Computed values

formula, symmetry, case, functional, remark, substitutional energy [eV]
BaPtBi, P-6m2, "Cs substituting for Ba, 1 in 8", hybrid DFT (HSE06), -, 2.35
Ge₂WZr₂, #127, "Hf_Zr, 1 in 12", DFT (r2SCAN), -, 0.21
AuCu₂In₄Ni₅, #156, "Ag_Cu (next to 3 Au, 5 In and 6 Ni), 1 in 6", hybrid DFT (HSE06), doubtful: it includes the strain energy of another functional's geometry, 0.26
ordered In₀.₇₅Ga₀.₂₅Te₀.₂₅Se₀.₇₅, #8, "Bi_Te (next to 3 In), 1 in 6", DFT (LDA), doubtful: it includes the strain energy of another functional's geometry, 1.20
As₂Ga₄NP, #38, "Si_As, 1 in 8", PET-MAD-S 1.6 (machine-learned potential), -, 1.34
C₂Hf₃N₅Nb₄, #1, "O_N (site 3 of 5), 1 in 10", DFT-PBEsol, -, -1.41
Hf5Ge3, P63/mcm, "Be substituting for Ge, 1 in 12", DFT (r2SCAN), doubtful, 1.55
In7GaP6As2, P3m1, "Pb substituting for In (site 7 of 7), 1 in 21", r2SCAN+rVV10+SOC, doubtful, 1.67
MgS₄Se₂Zn₅, #8, "Cu_Zn (site 4 of 5), 1 in 10", MACE-MPA-0 (machine-learned potential), -, 1.35
Cr₃NaO₈, #12, "N_O (site 3 of 3), 1 in 24", DFT (r2SCAN), -, 4.17
BFS, #11, "Br_S, 1 in 16", N12, doubtful: it includes the strain energy of another functional's geometry, 2.36
rutile-type nickelous fluoride, -, "In_Ni, 1 in 8", hybrid DFT (HSE06), doubtful: it includes the strain energy of another functional's geometry, 2.42
ZnO₂ (zinc dioxide), #205, "Pd_Zn, 1 in 16", DFT-PBEsol, -, 2.91
AuCuGe₂Sr, #119, "Sn_Ge, 1 in 10", r2SCAN+SOC, doubtful: it includes the strain energy of another functional's geometry, 0.04
Al₂N₄ScY, #160, "Pb_Y, 1 in 4", r2SCAN+rVV10, -, 6.13
ordered Hf₀.₅Ti₀.₅Ir₂Zn, #123, "substitutional vanadium impurity at the Ti site, 1 in 4", r2SCAN+rVV10, -, 1.60
ordered GeS₀.₂₅Se₀.₇₅, #6, "I_S (site 1 of 2), 1 in 4", DFT (LDA), doubtful: it includes the strain energy of another functional's geometry, 0.68
ordered Sc₂AsSe₀.₅S₀.₅, #10, "Cl_S, 1 in 4", DFT-PBEsol, -, 1.16
stannite Cu2CdSnSe4, I-42m, "W substituting for Cu, 1 in 8", r2SCAN+D3(BJ), doubtful: it includes the strain energy of another functional's geometry, 3.43
Hf4NbC4, I4/m, "Mo substituting for Nb, 1 in 4", DFT (LDA), doubtful: it includes the strain energy of another functional's geometry, 0.66
orthorhombic dibarium silicate, -, "Lu_Ba (7-fold site), 1 in 8", hybrid DFT (HSE06), doubtful: it includes the strain energy of another functional's geometry, 2.10
C₆Nb₃Si₂W, #156, "Ta_Nb (site 1 of 3), 1 in 9", MACE-MPA-0 (machine-learned potential), -, -0.11
Pt₁₄VZn, #123, "Pd_Pt (site 1 of 5), 1 in 28", DFT (r2SCAN), -, -0.29
L12 Rh₃Ta, -, "Re_Ta, 1 in 8", PET-OMat-S (machine-learned potential), -, 2.32
Al₈Ga₃La₃, #71, "Hg_Ga (10-fold site), 1 in 9", MACE-MPA-0 (machine-learned potential), -, 0.19
ordered LaIn₁.₅Al₀.₅, #69, "Zr_La (14-fold site), 1 in 12", DFT (r2SCAN), -, 1.55
Ti12ZnGa3, P4/mmm, "Ge substituting for Ga (site 2 of 2), 1 in 6", MACE-MPA-0 (machine-learned potential), -, -0.40
V2O3F3, P1, "W substituting for V (site 1 of 4), 1 in 12", DFT (r2SCAN), -, 0.65
HfTi3O8, Immm, "S substituting for O (site 2 of 3), 1 in 32", SevenNet-0 (machine-learned potential), -, 4.16
TaO₂F (tantalum dioxide fluoride), #74, "Ti_Ta, 1 in 8", DFT (r2SCAN), -, 2.43
pyrite-type ruthenia, -, "As_O, 1 in 16", r2SCAN+rVV10, doubtful: it includes the strain energy of another functional's geometry, 4.61
Mg5Au3, P63/mcm, "Li substituting for Mg (8-fold site), 1 in 20", DFT (r2SCAN), -, -0.03